Computed values

| formula | case | functional | remark | partial charge of the reacting Hf atom at the transition state from Bader analysis [e] | partial charge of the reacting O atom at the transition state from Bader analysis [e] | partial charge of the reacting P atom at the transition state from Bader analysis [e] | partial charge of the reacting H atom at the transition state from Bader analysis [e] |
|---|---|---|---|---|---|---|---|
| amorphous HfO2 with 6.7 OH/nm² | reaction PH3 → PH2* + H* (with the H going to the surface's O), simulation cell cross-section 1.19 nm² | r²SCAN+rVV10 | one patch of a glass that a learned potential made; other bonds change too | 2.66 | -1.27 | 0.64 | 0.41 |